Calculated properties

## cinnabar-type CdTe [P3121, No. 152], -3% biaxial strain parallel to (10-10)
bond-order (force field) results
ΔE vs. the undeformed cell: 12.06 meV/atom
mean in-plane stress σ∥ (positive = tensile): -2.185 GPa

## InGa3AlSb5 [R3m, No. 160], +2% biaxial strain parallel to (0001)
GGA-PBE results
ΔE vs. the undeformed cell: 6.935 meV/atom
mean in-plane stress σ∥ (positive = tensile): 1.736 GPa